First-principles data

Formula  Symmetry  Functional  Frequency of the lowest Γ-point optical mode (negative values denote imaginary frequencies) [cm-1]
WMoS4  P-6m2  PBE+D3(BJ)  32.74